First-principles data

Calculations on Cd₂MgAs₂ in P4₂/nmc with r2SCAN+rVV10 yield a density of 5.36 g/cm³, an energy above competing phases of 2 meV/atom and a cohesive energy of 2.48 eV/atom.
With r2SCAN+U, we obtain for BaFe₂O₄ (barium monoferrite) in Cmc2₁ a theoretical band gap of 3.6 eV.
With optB86b-vdW, we obtain for Ge3SiS8 in P1 a density of 2.87 g/cm³.
Calculations on NiSc₂As₂ in P6₃mc (no spin) with r2SCAN yield a density of 5.66 g/cm³, a cohesive energy of 4.96 eV/atom and a states at Fermi level of 0.109 per eV per atom.